compound, system, theory, remark, dipole potential step (upper vacuum relative to lower vacuum) [mV]
bilayer of GaSe-type GaInS2 (S-Ga-In-S from the bottom) on HfSe2 midway between AbC AccA and AbC BaaB stacking, "sites lettered from the bottom, anions in capitals, strained to a common lattice", optB86b-vdW, not checked against measurements, -340.6